DFT results

Q: What does DFT-r2SCAN give for the F-43m phase of BP with S-for-P substitution at 3.12% of the P positions (doping level 1.3×10²¹ cm⁻³) (regular array of uncharged dopant atoms, r2SCAN-optimized cell of the undoped host, site point group -43m) (remark: not checked against measurements)?
A: The average bond length around S is 1.993 Å, the off-site displacement of the sulfur atom is 0.00 Å and the mean nearest-neighbour distance at the substitution site in the pristine host is 1.964 Å.